Simulation summary

NbTiSiGe (space group Pmm2) / DFT (PBE) (remark: doubtful) / mean Fermi velocity: 4.513 10⁵ m/s
CaMnBiBr (space group Pmm2) / DFT (PBE) (remark: not the ground state) / mean Fermi velocity: 1.759 10⁵ m/s / largest spin moment on one atom: 4.249 μB